{"formula": "TaSCl", "sg": "R3m", "xc": "r2SCAN+rVV10", "volume per atom [Å³/atom]": 19}